Simulation summary

Crystal; Space group; Case; Functional; Remark; Result
PtSTe; P6_3mc; -; DFT (LDA); -; N(E) within ~0.2 eV of EF 0.533 states/eV per atom
In5PAs4; R3m; (11-20) surface, 8.6 Å film; WC; -; calculated band gap Eg 1.02 eV
Sr6GaN5; P63/mcm; O substituting for N (3-fold site), 1 in 10; SevenNet-0 (machine-learned potential); -; energy of substitution -3.29 eV
B20 CrSi; -; neutral vacancy on the chromium sublattice, Si-rich limit, 32-atom supercell; SevenNet-0 (machine-learned potential); -; formation enthalpy 0.54 eV
ordered Ta0.5Nb0.5Ru; P4/mmm; -; DFT (PBEsol); doubtful; average band velocity magnitude at EF 3.848 10⁵ m/s
HfSnSe2Te2; P2/m; isolated sheet, layer number N = 1; RPBE; doubtful: the k-mesh, or the interpolation on it, may be too coarse; N(E) within ~0.2 eV of EF 0.285 states/eV per atom
WAs; P63mc; (10-10) surface, 7.9 Å film; revPBE; doubtful: it includes the strain energy of another functional's geometry; specific surface energy -0.12 J/m²
La3YN4; Pm-3m; -; B3LYP; doubtful: it includes the strain energy of another functional's geometry; alloy formation enthalpy from the Fm-3m parent compounds LaN and YN 65.01 meV/atom